{"formula": "orthorhombic TaVB₄", "sg": "No. 71", "xc": "r²SCAN+SOC", "volume [Å³ per atom]": 8.5}
{"formula": "rhombohedral InAl₃P₂Sb₂", "sg": "No. 160", "case": "+1% biaxial strain in the (0001) plane", "xc": "r²SCAN+D4+SOC", "computed smallest direct gap [eV]": 0.703}
{"formula": "Sc3GeSe2", "sg": "Immm", "case": "-3% uniaxial strain along [100]", "xc": "r2SCAN", "remark": "without LO-TO splitting", "highest zone-center phonon frequency [cm⁻¹]": 269}
{"formula": "rhombohedral Mg₂PH", "sg": "No. 166", "xc": "r2SCAN", "remark": "doubtful", "lattice constant c [Å]": 12.53}
{"formula": "tetragonal Hf₂MoNi", "sg": "No. 123", "xc": "PBEsol", "elastic constant C13 [GPa]": 109.7, "elastic constant C33 [GPa]": 257.5, "elastic constant C44 [GPa]": 56.87, "Poisson's ratio (Hill average)": 0.334, "longitudinal speed of sound in a polycrystal [km/s]": 4.399, "transverse speed of sound in a polycrystal [km/s]": 2.196}
{"formula": "In6PAs4Sb", "sg": "P3m1", "xc": "HSE06", "remark": "doubtful: it includes the strain energy of another functional's geometry", "formation energy [eV per atom]": -0.31}
{"formula": "ferroelectric LiTaO₃", "case": "-3% uniaxial strain along [0001]", "measured": "unstrained LiTaO3 (R3c): thermal conductivity = 4.2 W/(m K) (single crystal); unstrained LiTaO3 (trigonal, R3c): thermal conductivity = 4.4 W/(m K)", "xc": "PET-OMat-S (machine-learned potential)", "lowest optical phonon at the zone centre (negative if imaginary) [cm⁻¹]": 127.9, "mean lattice thermal conductivity at 300 K [W/(m K)]": 6.204, "lattice thermal conductivity across the c axis at 300 K [W/(m K)]": 5.669, "lattice thermal conductivity along the c axis at 300 K [W/(m K)]": 7.274, "mean lattice thermal conductivity at 300 K with a single isotope of each element [W/(m K)]": 6.219}
{"formula": "Zr2CO", "sg": "R-3m", "xc": "MACE-MPA-0 (machine-learned potential)", "bulk modulus [GPa]": 224}
{"formula": "cubic NbMnRuIr", "sg": "No. 216", "xc": "HSE06", "elastic constant C44 [GPa]": 136.4, "largest spin moment on one atom [μB]": 4.283, "Poisson's ratio (Hill average)": 0.288, "longitudinal speed of sound in a polycrystal [km/s]": 5.736, "transverse speed of sound in a polycrystal [km/s]": 3.131, "elastic Debye temperature [K]": 421.6}
{"formula": "tetragonal LaMn₂AlGaC", "sg": "No. 99", "xc": "HSE06", "remark": "doubtful; without LO-TO splitting", "highest zone-center phonon frequency [cm⁻¹]": 428}
{"formula": "trigonal GaAlAsSb", "sg": "No. 156", "case": "-3.6% biaxial strain in the (0001) plane, other dimensions held", "xc": "PET-OMat-S (machine-learned potential)", "energy relative to the unstrained cell [meV/atom]": 32.23, "mean in-plane stress, positive in tension [GPa]": -5.808}
{"formula": "rhombohedral Na₂SrPbI₆", "sg": "No. 146", "xc": "HSE06", "computed smallest direct gap [eV]": 4.236, "hole mass (harmonic mean over directions) [m_e]": 1.756}